{"compound": "aqueous reaction Si(OH)3-OH + HF2⁻ (Si–O bond scission)", "system": "3 further explicit waters, etchant at 1 mol/L, associative path", "method": "PBE0-D3(BJ)/SMD//B3LYP-D4", "remark": "this method missed its lab check; the change with temperature is unreliable", "log10(k_Eyring/s⁻¹) per bond at 80 °C with 1 mol/L etchant": 3.5}
{"compound": "aqueous oxidation of the Si-H bond of SiH(SiH3)2-H (a cluster model of silicon) by H2O2 with H3O⁺", "system": "3 further explicit waters, etchant at 1 mol/L, its parts already together, one-step oxidation", "method": "ωB97M-V/C-PCM//B3LYP-D4", "remark": "this method missed its lab check; the change with temperature is unreliable; probably too high, as this functional overestimates saddles with a long O-O bond", "common logarithm of the transition-state theory (TST) rate per bond per second with 1 molar pre-associated etchant at 80 °C": -9.2}
{"compound": "breaking of the silicon-silicon bond in SiH(OH)2-SiH3 (a molecular model of silicon) by the HF2⁻ ion in water", "system": "3 further explicit waters, etchant at 1 mol/L, associative path", "method": "LC-ωPBE-D3(BJ)/SMD//B3LYP-D4", "remark": "this method missed its lab check; the change with temperature is unreliable", "log10(k_Eyring/s⁻¹) per bond at 80 °C with 1 mol/L etchant": 0.0}
{"compound": "aqueous-phase silicon–germanium bond oxidation of Si(OSiH3)2(GeH3)-GeH3 (a model cluster for SiGe covered by its native oxide) with H2O2 as the oxidant", "system": "3 further explicit waters, etchant at 1 mol/L, multistep oxidation", "method": "LC-ωPBE-D3(BJ)/SMD//B3LYP-D4", "remark": "this method missed its lab check; the change with temperature is unreliable; ωB97M-V's barriers for Ge and SiGe are far above those from measured etch rates", "log10(k_Eyring/s⁻¹) per bond at 80 °C with 1 mol/L etchant": -6.7}
{"compound": "oxidation of the Si-H bond in the SiGe cluster model Si(GeH3)2(SiH3)-H by aqueous peracetic acid", "system": "3 further explicit waters, etchant at 1 mol/L, one-step oxidation", "method": "LC-ωPBE-D3(BJ)/SMD//B3LYP-D4", "remark": "this method missed its lab check; the change with temperature is unreliable; B3LYP-D4 and ωB97M-V disagree, so the saddle may be misplaced", "log10(k_Eyring/s⁻¹) per bond at 80 °C with 1 mol/L etchant": -12.1}
{"compound": "reaction of the SiO2 model cluster Si(OH)3-OSi(OH)3 with two molecules of HF in water that breaks the Si–O bond", "system": "3 further explicit waters, etchant at 1 mol/L, its parts already together, associative path", "method": "LC-ωPBE-D3(BJ)/SMD//B3LYP-D4", "remark": "this method missed its lab check; the change with temperature is unreliable", "common logarithm of the transition-state theory (TST) rate per bond per second with 1 molar pre-associated etchant at 80 °C": 2.7}
{"compound": "Si–N bond cleavage in Si(OH)3-N(SiH3)2 (a silicon nitride cluster model) by OH⁻ with N(CH3)4⁺ in aqueous solution", "system": "3 further explicit waters, etchant at 1 mol/L, its parts already together, associative path", "method": "ωB97M-V/C-PCM//B3LYP-D4", "remark": "this method missed its lab check; the change with temperature is unreliable; ωB97M-V's Si-N barriers are far below those from measured etch rates", "common logarithm of the transition-state theory (TST) rate per bond per second with 1 molar pre-associated etchant at 80 °C": 1.4}
{"compound": "GeH(SiH3)F-H + HO2⁻ reaction (Ge-H oxidation in water, cluster model of SiGe)", "system": "3 further explicit waters, etchant at 1 mol/L, multistep oxidation", "method": "LC-ωPBE-D3(BJ)/SMD//B3LYP-D4", "remark": "this method missed its lab check; the change with temperature is unreliable; ωB97M-V's barriers for Ge and SiGe are far above those from measured etch rates", "log10(k_Eyring/s⁻¹) per bond at 80 °C with 1 mol/L etchant": -8.9}
{"compound": "aqueous cleavage of the Si-O bond of Si(OCH3)2(CH2OC(O)(C(CH3)(=CH2)))-OCH3 by OH⁻", "system": "3 further explicit waters, etchant at 1 mol/L, associative path", "method": "ωB97M-V/C-PCM//B3LYP-D4", "remark": "this method missed its lab check; the change with temperature is unreliable", "log10(k_Eyring/s⁻¹) per bond at 80 °C with 1 mol/L etchant": 2.9}
{"compound": "aqueous-phase Si–F bond cleavage by H2O in a Si(SiH3)3–F cluster representing silicon after halogen etching", "system": "6 further explicit waters, in pure water, associative path", "method": "r2SCAN-D4/SMD//B3LYP-D4", "remark": "this method missed its lab check; the change with temperature is unreliable", "lg(k/s⁻¹) per bond from Eyring theory in pure H2O at 80 °C": 3.8, "lg(k/s⁻¹) per bond from Eyring theory in pure H2O at 160 °C": 3.7}
{"compound": "Si–O cleavage reaction Si(OH)3–OZr(OH)3 + F⁻ in water (zirconium silicate cluster model)", "system": "3 further explicit waters, etchant at 1 mol/L, associative path", "method": "LC-ωPBE-D3(BJ)/SMD//B3LYP-D4", "remark": "this method missed its lab check; the change with temperature is unreliable; the metal has fewer neighbors than in many solids, so may react far more easily than its film; the metal may hold too few waters; forms with a further bridge, which can be much lower, were left out", "log10(k_Eyring/s⁻¹) per bond at 80 °C with 1 mol/L etchant": 1.7}
{"compound": "cleavage of the Si-N bond in SiH2(NH2)-NHSiH3 (a model cluster for hydrogen-rich silicon nitride or polysilazane) by aqueous H3PO4", "system": "3 further explicit waters, etchant at 1 mol/L, associative path", "method": "r2SCAN-D4/SMD//B3LYP-D4", "remark": "this method missed its lab check; the change with temperature is unreliable; probably overstates the barrier, as another protonated group would leave first; ωB97M-V's Si-N barriers are far below those from measured etch rates", "log10(k_Eyring/s⁻¹) per bond at 80 °C with 1 mol/L etchant": 8.7, "log10(k_Eyring/s⁻¹) per bond at 160 °C with 1 mol/L etchant": 9.1}